compound; case; functional; remark; result
clean (110) surface of tungsten; "reaction Hf(NMe2)4 → C8H23HfN4* + H* (by C-H scission; Hf(NMe2)4 = tetrakis(dimethylamido)hafnium) at a full inhibitor layer of (tert-butyl)(dimethylamino)dimethylsilane (bound by SiMe2(tBu)(NMe2) → SiC8H20N* + ½ H2; 2.0 per nm²), less one molecule per cell,, 1.48 nm² surface unit cell, gas-phase pressure of 10 Pa"; transition-state theory on rev-vdW-DF2//r2SCAN+rVV10; "not checked against measurements; an unconfirmed saddle; with estimated vibrations"; "log10 of the net rate per site in s⁻¹ at 150 °C, ignoring competing reactions -1.1; log10 of the net rate per site in s⁻¹ at 250 °C, ignoring competing reactions -2.2; log10 of the net rate per site in s⁻¹ at 350 °C, ignoring competing reactions -2.9"
amorphous HfO2 with 6.7 OH per nm²; "reaction C7H8N* + H* → toluidine at a full inhibitor layer of p-toluidine (bound by toluidine + OH* → C7H8N* + H2O; 4.2 per nm²), 1.19 nm² cell"; transition-state theory on HSE06-D3(BJ)//r2SCAN+rVV10; "r2SCAN+rVV10 missed its lab check on layers' densities and losses; one patch of a glass that a learned potential made"; "log10 of the net rate per site in s⁻¹ at 150 °C, ignoring competing reactions 1.9; log10 of the net rate per site in s⁻¹ at 250 °C, ignoring competing reactions 5.2; log10 of the net rate per site in s⁻¹ at 350 °C, ignoring competing reactions 7.3; log10 of the net rate per site in s⁻¹ at 450 °C, ignoring competing reactions 8.7"
a-SiO2 with an OH site density of 4.1 sites/nm²; "reaction [C8H18O3P]* + Mo(CO)6 → [C8H18O3P]Mo(CO)5* + CO at a full inhibitor layer of octylphosphonic acid (bound by OctPO3H2 + OH* → PC8H18O3* + H2O; 4.1 per nm²), less one molecule per cell,, 1.45 nm² surface unit cell, gas-phase pressure of 10 Pa"; transition-state theory on optB88-vdW//r2SCAN+rVV10; "not checked against measurements; an unconfirmed saddle; one patch of a glass that a learned potential made; the reference layer relaxed to a lower form; the separated products may be too high; the slab has a lower form; with estimated vibrations"; "log10 of the net rate per site in s⁻¹ at 150 °C, ignoring competing reactions -16.8; log10 of the net rate per site in s⁻¹ at 250 °C, ignoring competing reactions -13.7; log10 of the net rate per site in s⁻¹ at 350 °C, ignoring competing reactions -11.5"
Ru(0001)-(2×2)-O (0.25 ML, hcp sites); "reaction Ru(tmm)(CO)3 → Ru(tmm)(CO)2* + CO* (Ru(tmm)(CO)3 = tricarbonyl(trimethylenemethane)ruthenium) at a full inhibitor layer of (dimethylamino)trimethylsilane (bound by SiMe3(NMe2) → SiC3H9* + C2H6N*; 1.1 per nm²), less one molecule per cell,, 1.76 nm² surface unit cell, gas-phase pressure of 10 Pa"; transition-state theory on rev-vdW-DF2//r2SCAN+rVV10; "not checked against measurements; the product can fall back, so it assumes a further step that takes 1 s; with estimated vibrations"; "log10 of the net rate per site in s⁻¹ at 150 °C, ignoring competing reactions 2.8; log10 of the net rate per site in s⁻¹ at 250 °C, ignoring competing reactions 2.4; log10 of the net rate per site in s⁻¹ at 350 °C, ignoring competing reactions 2.2"
bare TiN(100); "reaction RuO4 → RuO3* + O* at a full inhibitor layer of iodoethane (bound by EtI → C2H5* + I*; 1.7 per nm²), less one molecule per cell,, 1.78 nm² cell, gas at 10 Pa"; transition-state theory on r2SCAN+rVV10; "not checked against measurements; from a constrained structure, not a true saddle; its electronic state is in doubt; no saddle was found; other bonds change too; with estimated vibrations"; "log10 of the net rate per site in s⁻¹ at 150 °C, ignoring competing reactions 4.3; log10 of the net rate per site in s⁻¹ at 250 °C, ignoring competing reactions 4.3; log10 of the net rate per site in s⁻¹ at 350 °C, ignoring competing reactions 4.2"
clean (111) surface of copper; "reaction AlEt3 → AlEt2* + Et* (AlEt3 = triethylaluminium) at a full inhibitor layer of aniline (bound by aniline → C6H6N* + ½ H2; 5.4 per nm²), 1.48 nm² surface unit cell, gas-phase pressure of 10 Pa"; transition-state theory on optB88-vdW//r2SCAN+rVV10; "not checked against measurements; a structure isn't fully relaxed; a surface atom is drawn up, over an unknown barrier; an inhibitor lifts off the surface, over an unknown barrier; from a constrained structure, not a true saddle; includes a rearrangement of the surface; the final products' energy is unknown; the inhibitors move aside, over an unknown barrier; with estimated vibrations"; "log10 of the net rate per site in s⁻¹ at 150 °C, ignoring competing reactions -39.8; log10 of the net rate per site in s⁻¹ at 250 °C, ignoring competing reactions -32.5; log10 of the net rate per site in s⁻¹ at 350 °C, ignoring competing reactions -27.6"
amorphous Al2O3 with 7.2 OH per nm² after the reaction O-H* + Ru(EtCp)(NC4H4) → O-Ru(EtCp)* + pyrrole; reaction Ru(EtCp)* + H2 → RuH(EtCp)* + H* (with that H on an atom that held the fragment), 1.11 nm² surface unit cell, gas-phase pressure of 10 Pa; transition-state theory on HSE06-D3(BJ)//r2SCAN+rVV10; "not checked against measurements; one patch of a glass that a learned potential made; the precursor's own reaction is doubtful; the product can fall back, so it assumes a further step that takes 1 s; the reference surface relaxed to a lower form; the slab has a lower form"; "log10 of the net rate per site in s⁻¹ at 150 °C, ignoring competing reactions -19.5; log10 of the net rate per site in s⁻¹ at 250 °C, ignoring competing reactions -17.9; log10 of the net rate per site in s⁻¹ at 350 °C, ignoring competing reactions -16.7; log10 of the net rate per site in s⁻¹ at 450 °C, ignoring competing reactions -15.9"
native-oxide model for ruthenium consisting of a disordered RuO2 layer on Ru(0001) with 3.8 OH per square nanometre; "reaction C3H9OSi* + H2O → C3H10OSi + OH* at a full inhibitor layer of (dimethylamino)trimethylsilane (bound by SiMe3(NMe2) + H* → SiC3H9* + C2H7N; 2.5 per nm²), 1.57 nm² surface unit cell, gas-phase pressure of 10 Pa"; transition-state theory on rev-vdW-DF2//r2SCAN+rVV10; "r2SCAN+rVV10 missed its lab check on layers' densities and losses; a higher saddle may lie on the way; a structure isn't fully relaxed; its electronic state is in doubt; one patch of a glass that a learned potential made; the loss may only thin the layer"; "log10 of the net rate per site in s⁻¹ at 150 °C, ignoring competing reactions -4.3; log10 of the net rate per site in s⁻¹ at 250 °C, ignoring competing reactions -3.4; log10 of the net rate per site in s⁻¹ at 350 °C, ignoring competing reactions -2.8; log10 of the net rate per site in s⁻¹ at 450 °C, ignoring competing reactions -2.4"